DFT results

| Crystal | Case | Method | Remark | Result |
|---|---|---|---|---|
| SiBr4 on Si-terminated h-MoSi2(10-11) | - | r2SCAN+rVV10//rev-vdW-DF2 | the same calculation in rev-vdW-DF2 missed its lab check | adsorption energy (negative if bound) -0.55 eV; formation energy (against HBr(g), SiH4(g) and H2(g)) -3.68 eV |
| Si0.5Ge0.5(100)-(2×1):H surface (one H on each dimer atom) with 13.1 O per nm² then adsorbed | A = 1.23 nm² per surface cell | r2SCAN+rVV10 | a rebuilt layer, which a real surface needn't reach; from a provisional projection; one random arrangement of the alloy | mean ICOHP of the intact back bonds to Ge, Si before the modification (surface Ge bonded to 1 O of the added atoms) -5.25 eV; mean ICOHP of the intact back bonds to Ge, Si after the modification (surface Ge bonded to 1 O of the added atoms) -5.39 eV |
| (120) twin boundary in the monoclinic phase of ZrO2 | - | DFT-r2SCAN | not checked against measurements | work of separation to the crystal's plain, relaxed faces 2.03 J/m²; work of cleaving the perfect crystal on the boundary's planes 3.55 J/m² |
| gaseous BCl2(SMe2) | name: dichloro(dimethyl sulfide)boron | ωB97M-V//ωB97X-D3(BJ) | not checked against measurements | adiabatic electron affinity (the anion is in loosely held pieces) 1.10 eV |